{"formula": "NaCu2AsSe4", "sg": "P-42m, #111", "case": "fixed AgCu2AsSe4 cell", "xc": "HSE06 hybrid DFT", "calculated bandgap energy [eV]": 0.00}
{"formula": "Mg3Y4Ga", "sg": "P4/mmm, #123", "xc": "HSE06 hybrid DFT", "calculated bandgap energy [eV]": 0.00}